* the transition state of the gas-phase oxygen transfer RhCp + N2O → RhOCp + N2, triplet path: ωB97X-D3(BJ) N-O distance (breaking bond) 1.56 Å, N-O Mayer bond order (breaking bond) 0.74, Rh-O distance (forming bond) 1.98 Å, Rh-O Mayer bond order (forming bond) 0.63
* product complex of the gas-phase oxygen transfer RhCp + N2O → RhOCp + N2, on the triplet surface: ωB97X-D3(BJ) N-O distance (bond that the reaction breaks) 2.71 Å, N-O Mayer bond order (bond that the reaction breaks) 0.00, Rh-O distance (bond that the reaction forms) 1.79 Å, Rh-O Mayer bond order (bond that the reaction forms) 1.30